Calculated properties

At the r2SCAN+rVV10 with HSE06 band edges level, a S vacancy in germanium(IV) sulfide (GeS2) (P42/nmc) (at the allowed chemical potentials that minimize its formation energy) shows a formation energy with Fermi level at valence band top (charge 0) of 0.95 eV, a formation energy with Fermi level at valence band top (charge -1) of 2.52 eV and a formation energy with Fermi level at valence band top (charge -2) of 4.79 eV. At the r2SCAN+rVV10 with HSE06 band edges level, a Th vacancy in thorium nitride iodide (ThNI) (P4/nmm) (at the allowed chemical potentials that minimize its formation energy) shows a formation energy with Fermi level at valence band top (charge +2) of 3.63 eV, a formation energy with Fermi level at valence band top (charge +1) of 4.95 eV, a formation energy with Fermi level at valence band top (charge 0) of 6.82 eV, a formation energy with Fermi level at valence band top (charge -1) of 8.92 eV, a formation energy with Fermi level at valence band top (charge -2) of 10.77 eV and a formation energy with Fermi level at valence band top (charge -4) of 13.23 eV. At the r2SCAN with HSE06 band edges level, Be replacing Al in silver aluminum oxide (AgAlO2) (Pna21) (μi fixed by the host's decomposition phases) (remark: further charges may be stable) shows a formation energy with Fermi level at valence band top (charge 0) of 1.25 eV and a formation energy with Fermi level at valence band top (charge -1) of 2.58 eV. At the r2SCAN with HSE06 band edges level, Li on Mg's site in Mg3BN3 (P63/mmc) (site 4f at 1/3 2/3 0.12, in the growth that favours it most) (remark: further charges may be stable) shows a formation energy with Fermi level at valence band top (charge 0) of 1.36 eV and a formation energy with Fermi level at valence band top (charge -1) of 2.50 eV. At the r2SCAN with HSE06 band edges level, a Cu vacancy in Cu2SiS3 (Cmc21) (at the allowed chemical potentials that minimize its formation energy) shows a formation energy with Fermi level at valence band top (charge 0) of 1.12 eV and a formation energy with Fermi level at valence band top (charge -1) of 1.25 eV. At the r2SCAN+rVV10 with HSE06 band edges level, interstitial H in MgHgSe2 (P3m1) (in the growth that favours it most) shows a formation energy with Fermi level at valence band top (charge +1) of 0.57 eV, a formation energy with Fermi level at valence band top (charge 0) of 1.71 eV and a formation energy with Fermi level at valence band top (charge -1) of 3.06 eV. At the r2SCAN with HSE06 band edges level, a Li vacancy in LiCuCO3 (P21/c) (at the allowed chemical potentials that minimize its formation energy) (remark: further charges may be stable) shows a formation energy with Fermi level at valence band top (charge 0) of 0.20 eV and a formation energy with Fermi level at valence band top (charge -1) of 1.01 eV. At the r2SCAN with HSE06 band edges level, Si replacing Ga in stannite-type CuZn2GaS4 (at the allowed chemical potentials that minimize its formation energy) shows a formation energy with Fermi level at valence band top (charge +1) of -0.77 eV and a formation energy with Fermi level at valence band top (charge -1) of 4.26 eV. At the r2SCAN with HSE06 band edges level, F on O's site in BiScO3 (C2/c) (site 8f at 0.15 0.03 0.83, in the growth that favours it most) shows a formation energy with Fermi level at valence band top (charge +1) of -2.22 eV, a formation energy with Fermi level at valence band top (charge 0) of 1.27 eV and a formation energy with Fermi level at valence band top (charge -1) of 4.84 eV. At the r2SCAN with HSE06 band edges level, Mg on Cu's site in Cu2CdGeSe2S2 (Fmm2) (in the growth that favours it most) shows a formation energy with Fermi level at valence band top (charge +1) of -0.05 eV and a formation energy with Fermi level at valence band top (charge 0) of 1.16 eV. According to r2SCAN with HSE06 band edges, a F interstitial in AcScF6 (R-3) (at the allowed chemical potentials that minimize its formation energy) has a formation energy with Fermi level at valence band top (charge +1) of 0.18 eV, a formation energy with Fermi level at valence band top (charge 0) of 1.37 eV and a formation energy with Fermi level at valence band top (charge -1) of 3.71 eV. According to r2SCAN+rVV10 with HSE06 band edges, F replacing Te in TlAgTe (Pnma) (at the allowed chemical potentials that minimize its formation energy) has a formation energy with Fermi level at valence band top (charge +1) of 1.25 eV, a formation energy with Fermi level at valence band top (charge 0) of 2.11 eV and a formation energy with Fermi level at valence band top (charge -1) of 2.27 eV.